Calculated properties

formula	case	method	remark	thermochemical threshold energy at 0 K [eV]
gas-phase ion-pair formation e⁻ + HfMe → Hf⁺ + CH3⁻ + e⁻	-	PBE0-D3(BJ)//ωB97X-D3(BJ)	not checked against measurements; an atom's spin-orbit lowering may be too small	9.61
gas-phase dissociative ionization e⁻ + InMePh → InMe + Ph⁺ + 2 e⁻	-	PBE0-D3(BJ)//ωB97X-D3(BJ)	not checked against measurements	9.78
gas-phase reaction e + WCl3Br2 → WCl2Br2 + Cl⁺ + 2e	-	B2GP-PLYP-D3(BJ)//ωB97X-D3(BJ)	not checked against measurements	15.74
the gas-phase dissociative ionization e⁻ + Cu(NH2)2 → Cu(NH2) + NH2⁺ + 2 e⁻	-	CCSD(T)//ωB97X-D3(BJ)	not checked against measurements	13.77
gas-phase ion-pair formation e⁻ + Ir(acac)3 → Ir(acac)2⁺ + acac⁻ + e⁻	acac: acetylacetonato	B2GP-PLYP-D3(BJ)//ωB97X-D3(BJ)	not checked against measurements	7.61
gas-phase ion-pair formation e⁻ + BMe2Br → BMe2⁺ + Br⁻ + e⁻	-	PBE0-D3(BJ)//ωB97X-D3(BJ)	not checked against measurements	7.32
gas-phase dissociative electron attachment e⁻ + allyl → CH2CHCH⁻ + H	parent molecule: allyl radical	ωB97M-V//ωB97X-D3(BJ)	not checked against measurements	3.80
gas-phase dissociative ionization e⁻ + B(SMe)3 → B(SMe)2 + SMe⁺ + 2 e⁻	-	ωB97M-V//ωB97X-D3(BJ)	not checked against measurements	13.47